Calculated properties

Compound; Space group; Functional; Remark; Result
Cu2MoSe4; I-42m; r2SCAN+rVV10 and r2SCAN; signs depend on the cell's orientation; "piezoelectric stress coefficient (e14) -0.07 C/m²; piezoelectric stress coefficient (e36) 0.04 C/m²"
InGeF7; P21; r2SCAN meta-GGA; signs depend on the cell's orientation; "piezoelectric stress coefficient (e14) 0.07 C/m²; piezoelectric stress coefficient (e16) -0.31 C/m²; piezoelectric stress coefficient (e21) 0.06 C/m²; piezoelectric stress coefficient (e22) 0.02 C/m²; piezoelectric stress coefficient (e23) 0.08 C/m²; piezoelectric stress coefficient (e25) 0.00 C/m²"
cubic Ba3GeO5; P-43m, cubic; r2SCAN meta-GGA; signs depend on the cell's orientation; piezoelectric stress coefficient (e14) 0.94 C/m²
orthorhombic LiFeSe4O10; Pnc2, orthorhombic; r2SCAN+U and HSE06; signs depend on the cell's orientation; "piezoelectric stress coefficient (e15) 0.01 C/m²; piezoelectric stress coefficient (e24) -0.01 C/m²; piezoelectric stress coefficient (e31) 0.18 C/m²; piezoelectric stress coefficient (e32) 0.14 C/m²; piezoelectric stress coefficient (e33) 0.07 C/m²"
triclinic Sr3YCr2O8; P1, triclinic; r2SCAN+U and HSE06; signs depend on the cell's orientation; "piezoelectric stress coefficient (e21) 0.00 C/m²; piezoelectric stress coefficient (e22) -0.58 C/m²; piezoelectric stress coefficient (e23) -0.07 C/m²; piezoelectric stress coefficient (e24) 0.14 C/m²; piezoelectric stress coefficient (e25) -0.05 C/m²; piezoelectric stress coefficient (e26) -0.09 C/m²"
monoclinic Ca3(SeO4)(TeO3)2; P2_1, monoclinic; r2SCAN meta-GGA; signs depend on the cell's orientation; "piezoelectric stress coefficient (e14) 0.12 C/m²; piezoelectric stress coefficient (e16) 0.19 C/m²; piezoelectric stress coefficient (e21) 0.21 C/m²; piezoelectric stress coefficient (e22) 0.01 C/m²; piezoelectric stress coefficient (e23) 0.09 C/m²; piezoelectric stress coefficient (e25) 0.01 C/m²"
monoclinic ZnSnAsP; Cc, monoclinic; r2SCAN meta-GGA; signs depend on the cell's orientation; "piezoelectric stress coefficient (e11) -0.06 C/m²; piezoelectric stress coefficient (e12) -0.03 C/m²; piezoelectric stress coefficient (e13) -0.04 C/m²; piezoelectric stress coefficient (e15) 0.06 C/m²; piezoelectric stress coefficient (e24) -0.06 C/m²; piezoelectric stress coefficient (e26) 0.02 C/m²"
monoclinic Cu2ZnSiSeS3; Cm, monoclinic; r2SCAN meta-GGA; signs depend on the cell's orientation; "piezoelectric stress coefficient (e31) 0.08 C/m²; piezoelectric stress coefficient (e32) -0.03 C/m²; piezoelectric stress coefficient (e33) 0.07 C/m²; piezoelectric stress coefficient (e35) 0.00 C/m²"
monoclinic K3VO(CO3)(O2)2; Cm, monoclinic; r2SCAN meta-GGA; signs depend on the cell's orientation; "piezoelectric stress coefficient (e31) 0.02 C/m²; piezoelectric stress coefficient (e32) -0.09 C/m²; piezoelectric stress coefficient (e33) 0.12 C/m²; piezoelectric stress coefficient (e35) 0.06 C/m²"
Sr2MoO5; P1; r2SCAN meta-GGA; signs depend on the cell's orientation; "piezoelectric stress coefficient (e11) -0.51 C/m²; piezoelectric stress coefficient (e12) -0.01 C/m²; piezoelectric stress coefficient (e13) 0.00 C/m²; piezoelectric stress coefficient (e14) 0.01 C/m²; piezoelectric stress coefficient (e15) 0.00 C/m²; piezoelectric stress coefficient (e16) 0.00 C/m²"
MoO3; R3c; r2SCAN meta-GGA; signs depend on the cell's orientation; "piezoelectric stress coefficient (e15) -3.02 C/m²; piezoelectric stress coefficient (e22) -2.59 C/m²; piezoelectric stress coefficient (e31) -0.27 C/m²; piezoelectric stress coefficient (e33) -1.23 C/m²"
triclinic Li3VO4·8H2O; P1, triclinic; r2SCAN+rVV10 and r2SCAN; signs depend on the cell's orientation; "piezoelectric stress coefficient (e11) 0.13 C/m²; piezoelectric stress coefficient (e12) 0.09 C/m²; piezoelectric stress coefficient (e13) 0.12 C/m²; piezoelectric stress coefficient (e14) -0.02 C/m²; piezoelectric stress coefficient (e15) -0.10 C/m²; piezoelectric stress coefficient (e16) -0.03 C/m²"
monoclinic ZnCr2O7; P2_1, monoclinic; r2SCAN meta-GGA; signs depend on the cell's orientation; "piezoelectric stress coefficient (e14) 0.01 C/m²; piezoelectric stress coefficient (e16) -0.01 C/m²; piezoelectric stress coefficient (e21) -0.30 C/m²; piezoelectric stress coefficient (e22) 0.21 C/m²; piezoelectric stress coefficient (e23) 0.05 C/m²; piezoelectric stress coefficient (e25) 0.01 C/m²"
trigonal ordered Mg0.5Zn0.5Te; P3m1, trigonal; r2SCAN+rVV10 and r2SCAN; signs depend on the cell's orientation; "piezoelectric stress coefficient (e15) -0.08 C/m²; piezoelectric stress coefficient (e22) 0.15 C/m²; piezoelectric stress coefficient (e31) -0.07 C/m²; piezoelectric stress coefficient (e33) 0.06 C/m²"
triclinic V2MoSiO6; P1, triclinic; r2SCAN+U and HSE06; signs depend on the cell's orientation; "piezoelectric stress coefficient (e31) 0.25 C/m²; piezoelectric stress coefficient (e32) 0.15 C/m²; piezoelectric stress coefficient (e33) 0.44 C/m²; piezoelectric stress coefficient (e34) 0.04 C/m²; piezoelectric stress coefficient (e35) 0.07 C/m²; piezoelectric stress coefficient (e36) 0.09 C/m²"
monoclinic ordered Ba1.5Sr0.5NF; Cm, monoclinic; r2SCAN meta-GGA; signs depend on the cell's orientation; "piezoelectric stress coefficient (e11) 0.49 C/m²; piezoelectric stress coefficient (e12) 0.06 C/m²; piezoelectric stress coefficient (e13) -0.16 C/m²; piezoelectric stress coefficient (e15) -0.13 C/m²; piezoelectric stress coefficient (e24) -0.40 C/m²; piezoelectric stress coefficient (e26) 0.93 C/m²"
orthorhombic La2AgGaS5; Cmc2_1, orthorhombic; r2SCAN meta-GGA; signs depend on the cell's orientation; "piezoelectric stress coefficient (e15) -0.07 C/m²; piezoelectric stress coefficient (e24) 0.28 C/m²; piezoelectric stress coefficient (e31) 0.01 C/m²; piezoelectric stress coefficient (e32) 0.42 C/m²; piezoelectric stress coefficient (e33) -0.10 C/m²"
orthorhombic Ga5As2PS3; Pmm2, orthorhombic; r2SCAN meta-GGA; signs depend on the cell's orientation; "piezoelectric stress coefficient (e15) -0.28 C/m²; piezoelectric stress coefficient (e24) -0.15 C/m²; piezoelectric stress coefficient (e31) -0.17 C/m²; piezoelectric stress coefficient (e32) 0.05 C/m²; piezoelectric stress coefficient (e33) 0.01 C/m²"
rhombohedral ordered Mg0.5Cd0.5S; R3m, rhombohedral; r2SCAN meta-GGA; signs depend on the cell's orientation; "piezoelectric stress coefficient (e15) 0.15 C/m²; piezoelectric stress coefficient (e22) 0.25 C/m²; piezoelectric stress coefficient (e31) 0.17 C/m²; piezoelectric stress coefficient (e33) -0.36 C/m²"
orthorhombic Ca2CdAs2; Cmc2_1, orthorhombic; r2SCAN+rVV10 and r2SCAN; signs depend on the cell's orientation; "piezoelectric stress coefficient (e15) 0.05 C/m²; piezoelectric stress coefficient (e24) -0.20 C/m²; piezoelectric stress coefficient (e31) 0.14 C/m²; piezoelectric stress coefficient (e32) -0.55 C/m²; piezoelectric stress coefficient (e33) 0.87 C/m²"
zinc-blende MgSe; F-43m, cubic; r2SCAN+rVV10 and r2SCAN; signs depend on the cell's orientation; piezoelectric stress coefficient (e14) 0.24 C/m²
tetragonal BaSnN2; I-42d, tetragonal; r2SCAN meta-GGA; signs depend on the cell's orientation; "piezoelectric stress coefficient (e14) 0.40 C/m²; piezoelectric stress coefficient (e36) 1.71 C/m²"
chalcopyrite ZnGeAs2; I-42d; r2SCAN meta-GGA; signs depend on the cell's orientation; "piezoelectric stress coefficient (e14) -0.10 C/m²; piezoelectric stress coefficient (e36) -0.17 C/m²"
Ag2In2GeS6; Cc; r2SCAN meta-GGA; signs depend on the cell's orientation; "piezoelectric stress coefficient (e31) 0.02 C/m²; piezoelectric stress coefficient (e32) 0.06 C/m²; piezoelectric stress coefficient (e33) -0.37 C/m²; piezoelectric stress coefficient (e35) -0.12 C/m²"
monoclinic Ba2VOF6; Cc, monoclinic; r2SCAN+U and HSE06; signs depend on the cell's orientation; "piezoelectric stress coefficient (e31) 0.11 C/m²; piezoelectric stress coefficient (e32) -0.06 C/m²; piezoelectric stress coefficient (e33) 0.53 C/m²; piezoelectric stress coefficient (e35) -0.30 C/m²"
tetragonal CdMoTeO6; P-42_1m, tetragonal; r2SCAN+rVV10 and r2SCAN; signs depend on the cell's orientation; "piezoelectric stress coefficient (e14) -0.70 C/m²; piezoelectric stress coefficient (e36) -0.26 C/m²"
Y4Zr3O12; P1; r2SCAN meta-GGA; signs depend on the cell's orientation; "piezoelectric stress coefficient (e21) 0.00 C/m²; piezoelectric stress coefficient (e22) 0.62 C/m²; piezoelectric stress coefficient (e23) 0.29 C/m²; piezoelectric stress coefficient (e24) -0.15 C/m²; piezoelectric stress coefficient (e25) -0.07 C/m²; piezoelectric stress coefficient (e26) -0.06 C/m²"
AuBrF6; P21; r2SCAN+rVV10 and r2SCAN; signs depend on the cell's orientation; "piezoelectric stress coefficient (e34) 0.03 C/m²; piezoelectric stress coefficient (e36) 0.02 C/m²"
cubic ZnMnCr4S8; F-43m, cubic; r2SCAN and HSE06; signs depend on the cell's orientation; piezoelectric stress coefficient (e14) 0.07 C/m²
NbRuSb half-Heusler; -; r2SCAN meta-GGA; signs depend on the cell's orientation; piezoelectric stress coefficient (e14) -1.47 C/m²
rhombohedral Li3VO4·6H2O; R3, rhombohedral; r2SCAN meta-GGA; signs depend on the cell's orientation; "piezoelectric stress coefficient (e11) -0.01 C/m²; piezoelectric stress coefficient (e14) -0.01 C/m²; piezoelectric stress coefficient (e15) -0.04 C/m²; piezoelectric stress coefficient (e22) 0.04 C/m²; piezoelectric stress coefficient (e31) -0.09 C/m²; piezoelectric stress coefficient (e33) 0.03 C/m²"
rhombohedral Mg2AlVO6; R3, rhombohedral; r2SCAN meta-GGA; signs depend on the cell's orientation; "piezoelectric stress coefficient (e11) -0.46 C/m²; piezoelectric stress coefficient (e14) 0.19 C/m²; piezoelectric stress coefficient (e15) 2.31 C/m²; piezoelectric stress coefficient (e22) 1.09 C/m²; piezoelectric stress coefficient (e31) 1.67 C/m²; piezoelectric stress coefficient (e33) 3.32 C/m²"